We ran HSE06 + Boltzmann transport with a constant mean free path on AuGa2 [Fm-3m, no. 225] (r2SCAN lattice parameters and atomic positions) (remark: the same calculation in r2SCAN missed its lab check) and found that its ordinary weak-field Hall coefficient at 295 K (negative if electron-like) is 0.178 ×10⁻¹⁰ m³/C. We ran LAK + Boltzmann transport with a constant relaxation time on TaReSi [Ima2, no. 46] (after r2SCAN structural relaxation, unit cell with c < a < b) (remark: the same calculation in r2SCAN missed its lab check on Hall coefficients for a constant mean free path) and found that its ordinary weak-field Hall coefficient at 295 K (negative if electron-like) (field along a) is 9.24 ×10⁻¹⁰ m³/C, its ordinary weak-field Hall coefficient at 295 K (negative if electron-like) (field along b) is -14.2 ×10⁻¹⁰ m³/C, its ordinary weak-field Hall coefficient at 295 K (negative if electron-like) (field along c) is 4.20 ×10⁻¹⁰ m³/C and its ordinary weak-field Hall coefficient at 295 K (negative if electron-like) (averaged over directions) is -0.259 ×10⁻¹⁰ m³/C. When BaPdSb2 [Cmcm] (r2SCAN structure, axes a < c < b) is calculated with r²SCAN + Boltzmann transport with a constant mean free path (remark: this method missed its lab check; without dispersion, so weakly bound layers or chains may lie too far apart; so anisotropic that a polycrystal's value can lie far from the mean), the ordinary weak-field Hall coefficient at 295 K (negative if electron-like) (field along a) is -6.07 ×10⁻¹⁰ m³/C, the ordinary weak-field Hall coefficient at 295 K (negative if electron-like) (field along b) is 3.14 ×10⁻¹⁰ m³/C, the ordinary weak-field Hall coefficient at 295 K (negative if electron-like) (field along c) is 22.4 ×10⁻¹⁰ m³/C and the ordinary weak-field Hall coefficient at 295 K (negative if electron-like) (averaged over directions) is 6.48 ×10⁻¹⁰ m³/C. We ran LAK + Boltzmann transport with a constant mean free path on Nb3Si2 [P4/mbm, no. 127] (r2SCAN lattice parameters and atomic positions) (remark: the same calculation in r2SCAN missed its lab check) and found that its ordinary weak-field Hall coefficient at 295 K (negative if electron-like) (field along a) is -1.52 ×10⁻¹⁰ m³/C, its ordinary weak-field Hall coefficient at 295 K (negative if electron-like) (field along c) is -4.06 ×10⁻¹⁰ m³/C and its ordinary weak-field Hall coefficient at 295 K (negative if electron-like) (averaged over directions) is -2.36 ×10⁻¹⁰ m³/C. We ran PBEsol + Boltzmann transport with a constant mean free path on B2 PdAl [Pm-3m] (r2SCAN structure) (remark: the same calculation in r2SCAN missed its lab check) and found that its ordinary weak-field Hall coefficient at 295 K (negative if electron-like) is 0.645 ×10⁻¹⁰ m³/C. We ran PBEsol + Boltzmann transport with a constant relaxation time on AuCu3-type YTl3 [Pm-3m] (r2SCAN structure) (remark: the same calculation in r2SCAN missed its lab check on Hall coefficients for a constant mean free path; the mean Hall coefficient's sign depends on the scattering that is assumed) and found that its ordinary weak-field Hall coefficient at 295 K (negative if electron-like) is -2.88 ×10⁻¹⁰ m³/C. We ran r²SCAN + Boltzmann transport with a constant relaxation time on tetragonal BaNi2As2 (r2SCAN lattice parameters and atomic positions) (remark: this method missed its lab check on Hall coefficients for a constant mean free path; a component's sign depends on the scattering that is assumed; so anisotropic that a polycrystal's value can lie far from the mean) and found that its ordinary weak-field Hall coefficient at 295 K (negative if electron-like) (field along a) is -0.542 ×10⁻¹⁰ m³/C, its ordinary weak-field Hall coefficient at 295 K (negative if electron-like) (field along c) is -0.385 ×10⁻¹⁰ m³/C and its ordinary weak-field Hall coefficient at 295 K (negative if electron-like) (averaged over directions) is -0.490 ×10⁻¹⁰ m³/C. We ran r²SCAN + Boltzmann transport with a constant mean free path on SrRu2P2 [I4/mmm] (r2SCAN structure) (remark: this method missed its lab check) and found that its ordinary weak-field Hall coefficient at 295 K (negative if electron-like) (field along a) is 4.39 ×10⁻¹⁰ m³/C, its ordinary weak-field Hall coefficient at 295 K (negative if electron-like) (field along c) is -3.43 ×10⁻¹⁰ m³/C and its ordinary weak-field Hall coefficient at 295 K (negative if electron-like) (averaged over directions) is 1.79 ×10⁻¹⁰ m³/C. When Y3NiAl3Ge2 [P-62m, no. 189] (r2SCAN lattice parameters and atomic positions) is calculated with r²SCAN with spin–orbit coupling + Boltzmann transport with a constant relaxation time (remark: the same calculation in r2SCAN missed its lab check on Hall coefficients for a constant mean free path; a component's sign depends on the scattering that is assumed), the ordinary weak-field Hall coefficient at 295 K (negative if electron-like) (field along a) is 0.302 ×10⁻¹⁰ m³/C, the ordinary weak-field Hall coefficient at 295 K (negative if electron-like) (field along c) is -1.91 ×10⁻¹⁰ m³/C and the ordinary weak-field Hall coefficient at 295 K (negative if electron-like) (averaged over directions) is -0.435 ×10⁻¹⁰ m³/C. We ran HSE06 + Boltzmann transport with a constant mean free path on LaCuSn [P6_3/mmc, no. 194] (r2SCAN lattice parameters and atomic positions) (remark: the same calculation in r2SCAN missed its lab check; the mean Hall coefficient's sign depends on the scattering that is assumed; so anisotropic that a polycrystal's value can lie far from the mean) and found that its ordinary weak-field Hall coefficient at 295 K (negative if electron-like) (field along a) is -7.04 ×10⁻¹⁰ m³/C, its ordinary weak-field Hall coefficient at 295 K (negative if electron-like) (field along c) is -2.33 ×10⁻¹⁰ m³/C and its ordinary weak-field Hall coefficient at 295 K (negative if electron-like) (averaged over directions) is -5.47 ×10⁻¹⁰ m³/C. When δ-Pd2Al3 (r2SCAN lattice parameters and atomic positions) is calculated with HSE06 + Boltzmann transport with a constant mean free path (remark: the same calculation in r2SCAN missed its lab check), the ordinary weak-field Hall coefficient at 295 K (negative if electron-like) (field along a) is 1.87 ×10⁻¹⁰ m³/C, the ordinary weak-field Hall coefficient at 295 K (negative if electron-like) (field along c) is 3.15 ×10⁻¹⁰ m³/C and the ordinary weak-field Hall coefficient at 295 K (negative if electron-like) (averaged over directions) is 2.29 ×10⁻¹⁰ m³/C. When Hf2Ga3 [Fdd2, no. 43] (after r2SCAN structural relaxation, unit cell with c < a < b) is calculated with r²SCAN with spin–orbit coupling + Boltzmann transport with a constant mean free path (remark: the same calculation in r2SCAN missed its lab check), the ordinary weak-field Hall coefficient at 295 K (negative if electron-like) (field along a) is 3.25 ×10⁻¹⁰ m³/C, the ordinary weak-field Hall coefficient at 295 K (negative if electron-like) (field along b) is 0.901 ×10⁻¹⁰ m³/C, the ordinary weak-field Hall coefficient at 295 K (negative if electron-like) (field along c) is 8.09 ×10⁻¹⁰ m³/C and the ordinary weak-field Hall coefficient at 295 K (negative if electron-like) (averaged over directions) is 4.08 ×10⁻¹⁰ m³/C. We ran PBEsol + Boltzmann transport with a constant relaxation time on Ti6O [P-31m, no. 162] (r2SCAN lattice parameters and atomic positions) (remark: the same calculation in r2SCAN missed its lab check on Hall coefficients for a constant mean free path; the mean Hall coefficient's sign depends on the scattering that is assumed; so anisotropic that a polycrystal's value can lie far from the mean) and found that its ordinary weak-field Hall coefficient at 295 K (negative if electron-like) (field along a) is -1.83 ×10⁻¹⁰ m³/C, its ordinary weak-field Hall coefficient at 295 K (negative if electron-like) (field along c) is -0.532 ×10⁻¹⁰ m³/C and its ordinary weak-field Hall coefficient at 295 K (negative if electron-like) (averaged over directions) is -1.40 ×10⁻¹⁰ m³/C. We ran HSE06 + Boltzmann transport with a constant relaxation time on CaGaGe [P6_3/mmc, no. 194] (r2SCAN lattice parameters and atomic positions) (remark: the same calculation in r2SCAN missed its lab check on Hall coefficients for a constant mean free path; the mean Hall coefficient's sign depends on the scattering that is assumed; so anisotropic that a polycrystal's value can lie far from the mean) and found that its ordinary weak-field Hall coefficient at 295 K (negative if electron-like) (field along a) is 2.00 ×10⁻¹⁰ m³/C, its ordinary weak-field Hall coefficient at 295 K (negative if electron-like) (field along c) is 19.6 ×10⁻¹⁰ m³/C and its ordinary weak-field Hall coefficient at 295 K (negative if electron-like) (averaged over directions) is 7.88 ×10⁻¹⁰ m³/C. We ran r²SCAN + Boltzmann transport with a constant relaxation time on Au2Al [Pnma, no. 62] (at the r2SCAN equilibrium geometry, lattice constants ordered b < a < c) (remark: this method missed its lab check on Hall coefficients for a constant mean free path) and found that its ordinary weak-field Hall coefficient at 295 K (negative if electron-like) (field along a) is 1.22 ×10⁻¹⁰ m³/C, its ordinary weak-field Hall coefficient at 295 K (negative if electron-like) (field along b) is 0.561 ×10⁻¹⁰ m³/C, its ordinary weak-field Hall coefficient at 295 K (negative if electron-like) (field along c) is 2.67 ×10⁻¹⁰ m³/C and its ordinary weak-field Hall coefficient at 295 K (negative if electron-like) (averaged over directions) is 1.48 ×10⁻¹⁰ m³/C. We ran r²SCAN with spin–orbit coupling + Boltzmann transport with a constant relaxation time on LaAuSb [P6_3/mmc, no. 194] (r2SCAN lattice parameters and atomic positions) (remark: the same calculation in r2SCAN missed its lab check on Hall coefficients for a constant mean free path; without dispersion, so weakly bound layers or chains may lie too far apart; its Fermi surface is small, so slight doping could change this greatly) and found that its ordinary weak-field Hall coefficient at 295 K (negative if electron-like) (field along a) is 2.47 ×10⁻¹⁰ m³/C, its ordinary weak-field Hall coefficient at 295 K (negative if electron-like) (field along c) is 121 ×10⁻¹⁰ m³/C and its ordinary weak-field Hall coefficient at 295 K (negative if electron-like) (averaged over directions) is 42.1 ×10⁻¹⁰ m³/C.